First-principles data

Calculations on an N atom (in C10H24N3W; bonded to C and W) of reacted W(NtBu)2(NMe2)2 (split into C10H24N3W (on Al and N) and C2H6N (on Al)) on bare AlN(10-10) (coverage 0.59 per nm²) with PBEsol ΔSCF on r²SCAN+rVV10 geometries (remark: its lab check passed, but had no case like this; other products may be lower) yield a N 1s BE (vs. E_vac of the adsorbate-free surface, one-point calibration to experiment) of 403.18 eV and a binding energy offset of the nitrogen 1s photoemission peak from the substrate's own peak of 1.83 eV.
With PBEsol ΔSCF on r²SCAN+rVV10 geometries, we obtain for an N atom (bonded to N and 3 Ti of the surface) of adsorbed atomic N on TiN(111), with a full layer of NH in the places of the next N (coverage 1.08 per nm²) (remark: its lab check passed, but had no case like this; an idealized termination; a bond of the surface opens) a BE(N 1s) relative to the Fermi edge with single-line experimental calibration of 397.66 eV and a binding energy offset of the nitrogen 1s photoemission peak from the substrate's own peak of 0.22 eV.